Calculated properties

With HSE06, we obtain for Mn4Pd3Ni (space group P4/mmm) an enthalpy of formation of -0.6 eV per atom.
With HSE06+BSE, we obtain for Ra₂ZrSnO₆ (space group Fm-3m, No. 225) a refractive index at λ = 589 nm from the Bethe–Salpeter equation of 2.188.
Experiment gives B6Si (phase not stated) a formation enthalpy of -117 kJ/mol. Calculations on B₆Si (space group R-3m, No. 166) with GGA-PBEsol yield an enthalpy of formation of 0.1 eV per atom.
Calculations on Si₂SeO₃ (space group C2, No. 5) with GGA-PBEsol yield a calculated band gap of 3.7 eV.
Calculations on K₂CdSnS₄ (space group C2, No. 5) with GGA-PBEsol yield a cell volume per atom of 28 A^3/atom.
With HSE06, we obtain for Mg₂NH (space group R-3m, No. 166) a lowest optical-branch frequency at the BZ center (negative for an imaginary mode) of 297.6 1/cm.
Calculations on Y₂AgCu₃ (space group P4mm, No. 99) with GGA-PBEsol (remark: without LO-TO splitting) yield a top zone-centre optical mode of 202 1/cm.
With HSE06, we obtain for BaPd₂Sb (space group R-3m, No. 166) a cell volume per atom of 26 A^3/atom.
Calculations on La₂PtTe (space group R-3m, No. 166) with rev-vdW-DF2 yield a cell volume per atom of 31 A^3/atom.
Calculations on K2AuBr2Cl2 (space group Cmmm) (-1% biaxial strain in the (001) plane) with r²SCAN yield a cell volume per atom of 31 A^3/atom.
With GGA-PBEsol, we obtain for Cd₂HgAsI₃ (space group Pm, No. 6) (remark: doubtful) a mean clamped-ion dielectric constant of 6.963 and a n∞ (orientational average) of 2.639.
With PET-OMat-S (machine-learned potential), we obtain for rhombohedral lanthanum gallium oxide (under 15 GPa) an average κL at room temperature of 4.337 W/m-K, a basal-plane (⊥ c) lattice thermal conductivity at room temperature of 3.943 W/m-K, a κL along the c axis at room temperature of 5.125 W/m-K and an orientation-averaged phonon thermal conductivity at room temperature for isotopically pure material of 4.352 W/m-K.
Calculations on WSi (space group P4/nmm, No. 129) with LDA yield a cell volume per atom of 14 A^3/atom.
With r2SCAN+SOC, we obtain for Ta₂NbWRu₂ (space group Cmmm, No. 65) a cell volume per atom of 16 A^3/atom.
Calculations on NbPt2Zn3 (space group P4/mmm) with GGA-PBEsol yield an in-plane ρλ product of 13.57 10⁻¹⁶ Ω m², an out-of-plane (c-axis) ρλ product of 17.93 10⁻¹⁶ Ω m², a νH of 0.337, a polycrystalline P-wave velocity of 4.601 km s⁻¹, an aggregate shear-wave velocity VS of 2.283 km s⁻¹ and a Debye temperature (elastic) of 312.8 K.
With GGA-PBEsol, we obtain for LuNiCuZn (space group R3m, No. 160) (remark: without LO-TO splitting) a top zone-centre optical mode of 249 1/cm.